When a substitutional Mn impurity at the In site (Mn_In) in zinc blende InAs (charge -1, 5 unpaired electrons) is calculated with r²SCAN (remark: the host's gap nearly or wholly closes in this functional), the direction-independent on-site spring constant k of manganese is 6.5 eV/Å².